Computed values

PBEsol predicts that the lanthanum nickel germanide LaNi₂Ge₂ (space group I4/mmm) has a density of states within about 0.2 eV of the Fermi energy of 0.782 states/eV per atom.
PET-OMAD-S (machine-learned potential) predicts that the Nb-Pt-Au compound Nb₆PtAu (space group Pm3̄) has an atomic volume of 17.1 Å^3/atom.
PBEsol gives the Y-Nb-Pd compound YNbPd (space group I4mm) a c13 of 78.63 GPa, a c33 of 118.9 GPa, a c44 of 49.12 GPa, a VRH Poisson's ratio of 0.322, a polycrystalline longitudinal sound velocity of 4.154 km/s and a S-wave velocity of the polycrystalline material of 2.127 km/s.
PBEsol gives the (101) facet of α-Pt₂Si (film thickness 9.9 Å) (remark: doubtful: it includes the strain energy of another functional's geometry) a specific surface energy of 1.49 J/m2.